{"formula": "In-Ga-Zn oxide (amorphous, 1:3:6 metal atomic ratio)", "case": "O atom (bonded to 1 Ga and 3 Zn; 3.74 Å from the defect) at interstitial H (charge +1; as a hydroxyl; nearest metals Ga at 2.3 Å, Zn at 2.5 Å, In at 2.6 Å, In at 2.9 Å and Ga at 2.9 Å)", "xc": "r²SCAN", "remark": "such values missed their lab check; a learned potential made the glass; the sign means little, as η is near 1", "quadrupole coupling C_Q of ¹⁷O [MHz]": 1.96, "field-gradient asymmetry η": 0.92}
{"formula": "Zr5Sb3S", "sg": "P63/mcm", "case": "r2SCAN structure", "xc": "LAK + Boltzmann transport with a constant relaxation time", "remark": "the same calculation in r2SCAN missed its lab check on Hall coefficients for a constant mean free path; a component's sign depends on the scattering that is assumed; so anisotropic that a polycrystal's value can lie far from the mean", "ordinary weak-field Hall coefficient at 295 K (negative if electron-like) (field along a) [×10⁻¹⁰ m³/C]": -1.44, "ordinary weak-field Hall coefficient at 295 K (negative if electron-like) (field along c) [×10⁻¹⁰ m³/C]": 6.83, "ordinary weak-field Hall coefficient at 295 K (negative if electron-like) (averaged over directions) [×10⁻¹⁰ m³/C]": 1.32}
{"formula": "Mg at the Σ17 (410)[001] symmetric tilt grain boundary in fcc Cu", "case": "substituting for Cu, 3.79 solute atoms per nm²", "xc": "r²SCAN", "shortest Mg-Cu distance [Å]": 2.67, "Bader charge of the Mg solute [e]": 1.60, "expansion normal to the boundary, relative to the clean one [Å]": 0.13}
{"formula": "amorphous In2O3 (a-In2O3)", "case": "O atom (bonded to 3 In; 2.91 Å from the defect) at interstitial H (charge +1; as a hydroxyl; nearest metals In at 2.5 Å, In at 2.5 Å, In at 2.7 Å, In at 2.8 Å and In at 2.9 Å)", "xc": "HSE06 on r²SCAN geometries", "remark": "such values missed their lab check; a learned potential made the glass", "quadrupole coupling C_Q of ¹⁷O [MHz]": 4.02}
{"formula": "Si32P4O74 supercell representing PSG with Si/P = 8", "case": "reaction P=O + H2O → P(OH)-OH of one molecule with one P=O bond, at one 1.45 Å bond picked as typical, with the attacked P bonded to O at 1.45, O at 1.57, O at 1.57 and O at 1.58 Å, and the double bond's O to 1 P, in the product", "xc": "r²SCAN+rVV10", "remark": "the glass is a bond-switching model", "distance from the attacked P to the double bond's O [Å]": 1.68, "distance from the attacked P to the molecule's O [Å]": 1.60, "distance from the molecule's O to the transferred H [Å]": 3.10, "distance from the double bond's O to the transferred H [Å]": 0.96}
{"formula": "Mg:Hf0.5Zr0.5O2 in the antipolar Pbca phase, 3.12 cation% Mg, with compensating V_O on 1.56% of O sites", "case": "clamped to the polar phase's (111) plane at 0% biaxial strain, in its own lowest orientation, one quasi-random Zr16Hf15MgO63 cell", "xc": "HSE06 on r²SCAN+rVV10 geometries", "remark": "not checked against measurements", "energy relative to the polar Pca21 film [meV per formula unit]": -6.6}
{"formula": "tantalum disilicide", "sg": "P6222", "case": "point defect N_i", "xc": "RPBE + defect scattering theory", "remark": "not checked against measurements", "residual resistivity in the dilute limit (averaged over directions) [μΩ cm per at.%]": 44.7}
{"formula": "α-cristobalite SiO2(101) surface with 4.9 single silanol groups per nm²", "case": "Br atom (bonded to Ti; one of 4 alike) of intact adsorbed TiBr4, coverage 0.61 per nm²", "xc": "PBEsol ΔSCF on r²SCAN+rVV10 geometries", "remark": "its lab check passed, but had no case like this", "core-level Br 3d5/2 binding energy (from the vacuum level of the adsorbate-free surface, calibrated to one measured line) [eV]": 74.91}